First-principles data

Co at an interstitial site (Co_{i}) in wurtzite AlN in P6_3mc (charge -1, no free-carrier scattering, 1e20 defects/cm³, averaged over directions) was studied in PBEsol (partly with r2SCAN force constants) + T-matrix and Boltzmann transport (remark: the same calculation in r2SCAN missed its lab check on dopants that give free carriers; the defect's scattering is probably a little low; from a small supercell, whose images affect the defect strongly), where its lattice thermal conductivity at 200 K equals 177 W/(m K), its lattice thermal conductivity at 400 K equals 98.7 W/(m K) and its lattice thermal conductivity at 600 K equals 71.4 W/(m K).

Within PBEsol (partly with r2SCAN force constants) + T-matrix and Boltzmann transport, substitutional Ce on the Ga site (Ce_{Ga}) in wurtzite GaN in P6_3mc (charge +1, no free-carrier scattering, 1e20 defects/cm³, averaged over directions) (remark: the same calculation in r2SCAN missed its lab check on dopants that give free carriers; the defect's scattering is probably a little low) is found to have a lattice thermal conductivity at 200 K of 107 W/(m K), a lattice thermal conductivity at 400 K of 69.3 W/(m K) and a lattice thermal conductivity at 600 K of 52.1 W/(m K).